bare GaN(10-10), F atom (bonded to Xe) of intact adsorbed XeF2, coverage 1.01 per nm² by r2SCAN+rVV10 (remark: at best metastable, as a reacted form is lower) → F-Xe bond distance 1.99 angstrom, Δz above the uppermost heavy atom of the adsorbate-free surface 3.6 angstrom